Calculated properties

Q: What does PBEsol ΔSCF on r2SCAN+rVV10 geometries give for a surface Al atom (bonded to F and 3 N; 1.7 Å below the adsorbate-free surface's top heavy atom; one of 2 alike) beside reacted InMe3 (split into C2H6In (on Al and F) and CH3 (on Al)) on AlN(0001) with 75% F coverage relative to the top-layer Al sites (adsorbed at an areal density of 1.00/nm²) (remark: its lab check passed, but had no case like this; the slab has an unscreened polarization field; the slab's own field lowers the top's lines by roughly 0.55 eV against the substrate's; other products may be lower)?
A: The aluminum 2p3/2 core-electron binding energy shift (ΔCEBE) from the same level in the substrate is -0.51 eV.

Q: What does HSE06 ΔSCF on r2SCAN+rVV10 geometries give for a surface Al atom (bonded to F and 4 O, and to Cl of the adsorbate; 1.9 Å below the adsorbate-free surface's top heavy atom) beside intact adsorbed SiHCl3 on amorphous Al2O3 with 7.2 F per nm² (coverage 0.90 per nm²) (remark: its lab check passed, but had no case like this; one small patch, and a learned potential made the glass; the surface is metastable, as it has a lower form; at best metastable, as a reacted form is lower)?
A: The aluminum 2p3/2 core-electron binding energy shift (ΔCEBE) from the same level in the substrate is 0.73 eV.